Calculated properties

silicon dangling bond back-bonded to three oxygen atoms near the interface of SiO2 with Si0.5Ge0.5(001) coherently strained to Si, 3.6 Å into the amorphous SiO2 from interface 2, total charge 0, reaction: Si-Cl + H2O → Si-OH + HCl by r2SCAN+rVV10 (remark: one path at one site in one model; the reactants have a lower arrangement; not checked against measurements) -> forward barrier 1.13 eV, reaction energy (final less initial state) -0.18 eV
an O vacancy near the interface of SiO2 on Si(001) (model 3), 5.7 Å into the amorphous SiO2 from interface 1, total charge 0, reaction: Si-Si + a free H atom → Si• + H-Si, or a bridge of H by HISS (remark: one path at one site in one model; not checked against measurements) -> forward barrier 0.05 eV, reverse barrier 2.14 eV, reaction energy (final less initial state) -2.09 eV
SiO2/Si0.75Ge0.25(001) strained to Si, Si dangling bond (backed by two Si and one Ge, a model of the Pb1 centre) near the interface, 1.0 Å into the Si0.75Ge0.25 from interface 1, total charge 0, reaction: Si-F + H2O → Si-OH + HF by r2SCAN meta-GGA (remark: one path at one site in one model; a higher saddle may be missing; not checked against measurements) -> forward barrier 1.39 eV, reverse barrier 1.00 eV
V_O centre in the near-interface region of the SiO2/4H-SiC(11-20) system, 5.0 Å into the amorphous SiO2 from interface 1, total charge 0, reaction: Si-Si + H2 → Si-H + H-Si by HSE06 hybrid DFT (remark: one path at one site in one model; not checked against measurements) -> forward barrier 1.92 eV, reverse barrier 3.05 eV, reaction energy (final less initial state) -1.13 eV